Computed values

Calculations on Ti₄WIn₃ (No. 123) with DFT-HSE06 yield a N(E) within ~0.2 eV of EF of 0.550 states/eV per atom.
With DFT-r2SCAN, we obtain for Pd₄Zn₃Al (No. 139) a N(E) within ~0.2 eV of EF of 0.345 states/eV per atom.
With LDA (VWN), we obtain for BeZn₂PbTe₄ (No. 111) a N(E) within ~0.2 eV of EF of 0.091 states/eV per atom.
With HSEsol, we obtain for V₃Mo₃Si₂ (No. 155) a N(E) within ~0.2 eV of EF of 0.272 states/eV per atom.
With DFT-r2SCAN, we obtain for Hf₃Pd₂Zn (No. 99) a N(E) within ~0.2 eV of EF of 0.764 states/eV per atom, a directionally averaged bare plasma frequency of 3.177 eV, an in-plane Drude plasma frequency of 3.568 eV, a Drude plasma energy ħω_p along the c axis of 2.195 eV, a directionally averaged resistivity–mean free path product of 15.89 10⁻¹⁶ Ω m² and a resistivity–mean free path product in the basal plane of 13.30 10⁻¹⁶ Ω m².
With rev-vdW-DF2, we obtain for MoWSi₄ (No. 65) a N(E) within ~0.2 eV of EF of 0.087 states/eV per atom.
Calculations on TaNbTi₂C₃ (No. 160) (cell parameters taken from TaNbW₂C₃) with DFT-HSE06 yield a N(E) within ~0.2 eV of EF of 0.352 states/eV per atom.
With DFT-r2SCAN, we obtain for Ir3Zn (P-6m2) a N(E) within ~0.2 eV of EF of 0.885 states/eV per atom and a ⟨vF⟩ of 4.238 10⁵ m/s.
Calculations on Ag₄RhNi (No. 97) with DFT-PBEsol yield a N(E) within ~0.2 eV of EF of 0.659 states/eV per atom, a spin polarisation of the electronic states near the Fermi level of -24.60 %, a single-crystal elastic constant C11 of 139.5 GPa, a single-crystal elastic constant C12 of 144.2 GPa, a single-crystal elastic constant C13 of 102.6 GPa and a single-crystal elastic constant C33 of 219.8 GPa.
Calculations on RuIrGa₂ (No. 123) with DFT-r2SCAN yield a N(E) within ~0.2 eV of EF of 0.324 states/eV per atom.
With DFT-PBEsol, we obtain for Zr2Ir3Cd2 (R-3m) (-1.2% uniaxial strain along [1-100]) a N(E) within ~0.2 eV of EF of 0.500 states/eV per atom, a strain energy per atom of 1.386 meV atom⁻¹ and a σ (uniaxial, tension positive) of -2.006 GPa.
With DFT-PBEsol, we obtain for ScMo₅ (No. 65) a N(E) within ~0.2 eV of EF of 0.586 states/eV per atom, a VRH shear modulus G of 97.38 GPa, a Hill-averaged Young's modulus of 254.4 GPa, a polycrystalline Poisson's ratio ν (Hill average) of 0.306, a longitudinal sound speed in the polycrystalline material of 6.165 km/s and a transverse elastic wave velocity in the polycrystal of 3.257 km/s.
With OFR2, we obtain for MgGa₂Ge (No. 123) (remark: doubtful: it relaxed to a cell whose proportions differ from the given one's by over 8%) a N(E) within ~0.2 eV of EF of 0.408 states/eV per atom and a ⟨vF⟩ of 10.01 10⁵ m/s.
With DFT-PBEsol, we obtain for Ti3Mo2 (R-3m) a N(E) within ~0.2 eV of EF of 1.269 states/eV per atom, a VRH shear modulus G of 57.65 GPa, a Hill-averaged Young's modulus of 154.8 GPa, a single-crystal elastic constant C11 of 241.8 GPa, a single-crystal elastic constant C12 of 142.4 GPa and a single-crystal elastic constant C13 of 110.0 GPa.
With r²SCAN+SOC, we obtain for Pt6In2N (Fm-3m) a N(E) within ~0.2 eV of EF of 0.603 states/eV per atom.
Calculations on Sc₃NiCu₂ (No. 123) with DFT-PBEsol yield a N(E) within ~0.2 eV of EF of 0.734 states/eV per atom, a VRH shear modulus G of 44.75 GPa, a Hill-averaged Young's modulus of 117.6 GPa, a single-crystal elastic constant C11 of 154.8 GPa, a single-crystal elastic constant C12 of 82.79 GPa and a single-crystal elastic constant C13 of 80.14 GPa.
Calculations on MgLa₂YN (No. 123) with DFT-r2SCAN yield a N(E) within ~0.2 eV of EF of 1.102 states/eV per atom.
Calculations on Sr₂NbO₄ (No. 139) (pressurized to 20 GPa) with TM yield a N(E) within ~0.2 eV of EF of 0.351 states/eV per atom.
With PBEsol+SOC, we obtain for ZrCoPtZn (No. 216) a N(E) within ~0.2 eV of EF of 0.447 states/eV per atom, a largest local magnetic moment (spin contribution) of 0.989 Bohr magnetons and a maximum on-site orbital magnetic moment (absolute value) of 0.035 Bohr magnetons.
With TM, we obtain for HfPt2Si2 (I4/mmm) (on the lattice of HfNi2Si2) a N(E) within ~0.2 eV of EF of 0.438 states/eV per atom.
Calculations on Ag2HgGeSe4 (I-42m) with AM05 yield a N(E) within ~0.2 eV of EF of 0.100 states/eV per atom.
Calculations on Pt2Mo-type VNi₂ (No. 71) (+1.6% biaxial strain in (010), no Poisson relaxation) with DFT-PBEsol yield a N(E) within ~0.2 eV of EF of 0.892 states/eV per atom, a ⟨vF⟩ of 3.322 10⁵ m/s, a strain energy per atom of 8.363 meV atom⁻¹ and a mean in-plane stress σ∥ (positive = tensile) of 7.243 GPa.
Calculations on BaCu₄As₂ (No. 65) ((100) in-plane biaxial strain of +2.4%) with DFT (LDA) yield a N(E) within ~0.2 eV of EF of 0.366 states/eV per atom.
With rMS-RPBEl, we obtain for BaMoBiO₆ (No. 149) (cell parameters taken from BaMoSbO₆) a N(E) within ~0.2 eV of EF of 0.332 states/eV per atom.
Calculations on YNi₂Al₃ (No. 191) with DFT-PBEsol yield a N(E) within ~0.2 eV of EF of 0.518 states/eV per atom.
With DFT-PBEsol, we obtain for MgIn₃ (No. 221) a N(E) within ~0.2 eV of EF of 0.390 states/eV per atom, a ⟨vF⟩ of 12.69 10⁵ m/s, a VRH shear modulus G of 9.55 GPa, a Hill-averaged Young's modulus of 26.79 GPa, a single-crystal elastic constant C11 of 55.67 GPa and a single-crystal elastic constant C12 of 41.00 GPa.
With DFT (LDA), we obtain for WOBr3 (C2/m) a N(E) within ~0.2 eV of EF of 0.915 states/eV per atom.
Calculations on HfZrMo₄ (No. 216) with PBEsol+SOC yield a N(E) within ~0.2 eV of EF of 0.553 states/eV per atom.
With DFT (LDA), we obtain for Co2RuSi2 (I4/mmm) a N(E) within ~0.2 eV of EF of 1.264 states/eV per atom.
With HSE12s, we obtain for Y3Ag2Ga (P4/mmm) a N(E) within ~0.2 eV of EF of 0.498 states/eV per atom, a VRH shear modulus G of 35.29 GPa, a Hill-averaged Young's modulus of 89.85 GPa, a single-crystal elastic constant C11 of 101.0 GPa, a single-crystal elastic constant C12 of 46.69 GPa and a single-crystal elastic constant C13 of 48.31 GPa.
Calculations on PtAu₃ (No. 12) ((001) in-plane biaxial strain of +1.2%) with DFT (LDA) yield a N(E) within ~0.2 eV of EF of 0.392 states/eV per atom and a ⟨vF⟩ of 7.600 10⁵ m/s.
With DFT-r2SCAN, we obtain for TaZn₃ (No. 221) a N(E) within ~0.2 eV of EF of 0.297 states/eV per atom, a ⟨vF⟩ of 6.205 10⁵ m/s, a directionally averaged bare plasma frequency of 4.820 eV and a directionally averaged resistivity–mean free path product of 15.12 10⁻¹⁶ Ω m².